Computed values

LiMgCu12Al2 (Imm2) ((010) biaxial strain, ε = +1.6%) was studied in DFT (r2SCAN), where its maximum first-shell bond length around lithium equals 2.624 Å and its lattice strain perpendicular to the (010) planes equals -0.858 %.
Within hybrid DFT (HSE06), ordered LiSn0.5Ge0.5S2 (Cm) ((100) biaxial strain, ε = -1.5%) is found to have a maximum first-shell bond length around lithium of 2.472 Å and a lattice strain perpendicular to the (100) planes of 1.345 %.
Li5NBr2 (Immm) was studied in hybrid DFT (HSE06), where its maximum first-shell bond length around lithium equals 1.941 Å.